DFT results

compound  case  theory  remark  site-averaged Ga 2p CLS (13 Ga sites, site BE minus mean Ga BE in the defect-free film) [eV]  lowest Ga 2p binding energy shift among 13 Ga sites with respect to the Ga average in the defect-free film [eV]  Ga 2p chemical shift with respect to the average Ga 2p binding energy in the defect-free film, highest of 13 sites where that atom is gallium [eV]  Ga 2p core-level binding energy shift relative to the Ga average in the defect-free film, averaged over the 9 sites bonded to 3 O and 1 H [eV]  Ga 2p core-level binding energy shift relative to the Ga average in the defect-free film, averaged over the 3 sites bonded to 4 O and 1 H [eV]
amorphous InGaZnO4 quenched at 270 K/ps  nearest metal to an H on metal at an O vacancy holding one H (charge -1; with two electrons trapped on metals)  r2SCAN ΔSCF  not checked against measurements; a learned potential made the glass; without the cell's charged background, about 0.2 eV higher per unit of positive charge; most sites may ionize in a larger cell; some sites aren't minima in HSE06; some sites include a lasting rearrangement of the glass; most sites are probably less stable than at charge +1  -0.14  -0.75  0.11  -0.18  -0.05